crystal	symmetry	theory	result
C13H14Cl2SiZr	P-1	r2SCAN+rVV10	m_e* (DOS) 4.3 m_0; effective density of states in the conduction band at 300 K 2.3e+20 cm⁻³; energy of the next conduction band above the lowest one 0.02 eV; hole mass 3.1 m_0; valence band DOS mass 7.7 m_0; effective DOS N_v (T = 300 K) 5.4e+20 cm⁻³
monoclinic In2NpBr6	#14	r2SCAN+rVV10	m_e* (DOS) 9.2 m_0; effective density of states in the conduction band at 300 K 7e+20 cm⁻³; ΔE to next CB (same spin) 0.00 eV; spin splitting between the conduction band edges 0.59 eV; hole mass 1.6 m_0; valence band DOS mass 1.9 m_0
rhombohedral Cs2TlVF6	#166	r2SCAN+U	m_e* (DOS) 16 m_0; effective density of states in the conduction band at 300 K 1.7e+21 cm⁻³; ΔE to next CB (same spin) 1.58 eV; spin splitting between the conduction band edges 1.20 eV; valence band DOS mass 25 m_0; effective DOS N_v (T = 300 K) 3.2e+21 cm⁻³
In2AlCrTe6	C2/c	r2SCAN+rVV10	m_e* (DOS) 2.1 m_0; effective density of states in the conduction band at 300 K 7.9e+19 cm⁻³; ΔE to next CB (same spin) 0.13 eV; hole mass 0.63 m_0; valence band DOS mass 1.1 m_0; effective DOS N_v (T = 300 K) 2.9e+19 cm⁻³
monoclinic C9H12N4O2S	#12	r2SCAN+rVV10	m_e* (DOS) 8.6 m_0; effective density of states in the conduction band at 300 K 6.4e+20 cm⁻³; energy of the next conduction band above the lowest one 0.03 eV; hole mass 30 m_0; valence band DOS mass 15 m_0; effective DOS N_v (T = 300 K) 1.5e+21 cm⁻³
orthorhombic BaGa2Se2S2	#66	r2SCAN+rVV10	m_e* (DOS) 0.42 m_0; effective density of states in the conduction band at 300 K 6.9e+18 cm⁻³; energy of the next conduction band above the lowest one 0.85 eV; hole mass 0.83 m_0; valence band DOS mass 1.6 m_0; effective DOS N_v (T = 300 K) 4.9e+19 cm⁻³
monoclinic Sr2MnWO6	#14	r2SCAN+U	m_e* (DOS) 3.5 m_0; effective density of states in the conduction band at 300 K 1.7e+20 cm⁻³; ΔE to next CB (same spin) 0.00 eV; hole mass 6.3 m_0; valence band DOS mass 7.1 m_0; effective DOS N_v (T = 300 K) 4.8e+20 cm⁻³
triclinic C12H28N12O2	#2	r2SCAN+rVV10	m_e* (DOS) 12 m_0; effective density of states in the conduction band at 300 K 1e+21 cm⁻³; energy of the next conduction band above the lowest one 2.51 eV; valence band DOS mass 26 m_0; effective DOS N_v (T = 300 K) 3.3e+21 cm⁻³; energy offset between the first and second valence bands 0.37 eV
monoclinic Na2AgYF6	#14	DFT-r2SCAN	m_e* (DOS) 0.66 m_0; effective density of states in the conduction band at 300 K 1.3e+19 cm⁻³; energy of the next conduction band above the lowest one 1.22 eV; hole mass 9.0 m_0; valence band DOS mass 12 m_0; effective DOS N_v (T = 300 K) 1.1e+21 cm⁻³
C10H8Br2CdN2	C2/c	r2SCAN+rVV10	m_e* (DOS) 4.5 m_0; effective density of states in the conduction band at 300 K 2.4e+20 cm⁻³; energy of the next conduction band above the lowest one 0.49 eV; hole mass 5.9 m_0; valence band DOS mass 12 m_0; effective DOS N_v (T = 300 K) 9.9e+20 cm⁻³
Ce2AcCuN4	Cmcm	DFT-r2SCAN	m_e* (DOS) 9.3 m_0; effective density of states in the conduction band at 300 K 7.2e+20 cm⁻³; energy of the next conduction band above the lowest one 0.00 eV; hole mass 2.8 m_0; valence band DOS mass 6.7 m_0; effective DOS N_v (T = 300 K) 4.4e+20 cm⁻³
rhombohedral CsUI6	#148	r2SCAN+U	m_e* (DOS) 8.5 m_0; effective density of states in the conduction band at 300 K 6.2e+20 cm⁻³; ΔE to next CB (same spin) 0.00 eV; hole mass 7.0 m_0; valence band DOS mass 11 m_0; effective DOS N_v (T = 300 K) 9.1e+20 cm⁻³